Simulation summary

According to LDA, In substituting for Pb in a sheet of CaPb2O2Cl2 (1 in 10) (remark: doubtful) has a calculated widest gap near the Fermi level of 1.253 eV.

According to r2SCAN, a HgBi2(10-10) slab (space group P-3m1) (7.8 Å film) has a surface energy of 0.41 J/m2.